r2SCAN+rVV10 predicts that MoOF4 adsorbed on a full inhibitor layer of butanethiol (bound by BuSH → C4H9S* + ½ H2; 5.6 per nm²), less one molecule per cell, on pristine TiN(100) (cell footprint 1.78 nm²) (remark: not checked against measurements; it binds more strongly between the inhibitors; the adsorbed precursor is ionized, so this holds only at about one per cell; the reference layer relaxed to a lower form) has an energy of molecular adsorption, with negative values meaning bound of -0.89 eV.
HISS predicts that S(O) in corundum (Al₂O₃) (spin magnetic moments of 1 and 0 μB in charge states +3 and +2, respectively, metastable in charge state +2) (remark: it has rearranged away from the named sites; one charge is never the lowest (negative U); this method missed its lab check) has an ε(3+/2+) − Ev of 2.35 eV and an Ec − ε(3+/2+) of 7.09 eV.
transition-state theory on r2SCAN+rVV10 predicts that the reaction BuSH → C4H9* + S* + H* (in which further bonds part too; BuSH = butanethiol) on bare W(110) (1.13 nm² cell, gas at 10 Pa) (remark: this method missed its lab check on sticking probabilities; a lower path may exist; other bonds change too; with estimated vibrations) has a log10(net TOF / s⁻¹) at 150 °C, without competing reactions of 3.2, a log10(net TOF / s⁻¹) at 250 °C, without competing reactions of 4.3, a log10(net TOF / s⁻¹) at 350 °C, without competing reactions of 4.3 and a log10(net TOF / s⁻¹) at 450 °C, without competing reactions of 4.3.
ωB97M-V//ωB97X-D3(BJ) gives the reactant complex of the gas-phase reaction HfCpCl3 + C6H5OH → Hf(OC6H5)Cl3 + CpH (singlet; second reactant: a molecular model of a phenolic hydroxyl; surface modeled: an oxidised carbon mask, or a resist) (remark: not checked against measurements) a ΔH_298 with respect to the isolated reactants of -39.2 kJ/mol.
r2SCAN+rVV10 gives the reaction Ru(EtCp)(dmpd) → C14H19Ru* + H* (by C-H scission; Ru(EtCp)(dmpd) = (2,4-dimethylpentadienyl)(ethylcyclopentadienyl)ruthenium) on clean Mo(110) (cell footprint 1.12 nm²) (remark: this method missed its lab check on barriers; a lower path may exist) a transition-state energy relative to the separated reactants of -3.24 eV.
rev-vdW-DF2 with HSE06 band edges gives Niᵢ in 2H-WSe₂ (P6₃/mmc, hexagonal) (atoms exchanged with reservoirs of the pure elements) (remark: a lower state may be missing; not checked against measurements) a midgap formation energy of 1.12 eV and a stable charge state q at midgap EF of 0.00 e.
r2SCAN+rVV10//rev-vdW-DF2 gives the reaction Si2H6* → 2 SiH3* on Ni/Si-terminated NiSi(111) precovered with 2.6 Si per nm² (1.16 nm² of surface per periodic cell) (remark: the same calculation in rev-vdW-DF2 missed its lab check on clean surfaces' barriers; it binds differently on the clean surface) a coverage-induced shift of the transition-state energy from its clean-surface value, both relative to the gas phase of 0.32 eV.
r2SCAN+rVV10 predicts that single Mo atom on freestanding 1H-WS₂ monolayer with two adjacent S column vacancies (four S atoms missing) (where the adatom comes to rest) (remark: this method missed its lab check) has a perpendicular distance from the mid-plane of the sheet of 1.49 Å.
HSE06 ΔSCF on r2SCAN+rVV10 geometries gives a surface Si atom (bonded to O and 2 C, and to O of the adsorbate; 1.3 Å below the adsorbate-free surface's top heavy atom) beside reacted CO2 (turned into C2H3O2 (with CH3 from the slab, on Si)) on trimethylsilylated α-cristobalite SiO₂(101) (2.4 OSiMe3/nm², 2.4 OH/nm²) (surface coverage 0.61 nm⁻²) (remark: its lab check passed, but had no case like this; one of several forms of this termination; other products may be lower) a Si 2p3/2 BE (vs. E_vac of the adsorbate-free surface, one-point calibration to experiment) of 107.13 eV and a Si 2p3/2 binding energy shift relative to the substrate peak of -0.74 eV.
HSE06 on r2SCAN geometries predicts that an extra Al atom in amorphous SiO2 of low density (mean over cells' lowest sites) (remark: not checked against measurements; the glass is a bond-switching model; charge or spin leaves the guest in some cells) has an ε(2+/1+) − Ev of 2.09 eV.
optB88-vdW//rev-vdW-DF2 predicts that the reaction Ta(CH3)2Cl* → Ta(CH3)Cl* + CH3* on N-terminated ε-TaN(10-11) (remark: this method puts whole depositions too far uphill) has a ΔE of reaction with adsorbates at infinite separation of -0.40 eV.
HSE06 ΔSCF on r2SCAN+rVV10 geometries gives a Si atom (in C3H9Si; bonded to 3 C, and to N of the surface) of reacted SiHMe3 (split into C3H9Si (on N) and H (on Si)) on a-Si₃N₄ surface at coverages of 4.3 nm⁻² for NH₂ and 4.3 nm⁻² for NH (surface coverage 0.86 nm⁻²) (remark: its lab check passed, but had no case like this; one small patch, and a learned potential made the glass; the surface is metastable, as it has a lower form; other products may be lower) a Si 2p3/2 BE (vs. E_vac of the adsorbate-free surface, one-point calibration to experiment) of 104.74 eV and a Si 2p3/2 binding energy shift relative to the substrate peak of -0.53 eV.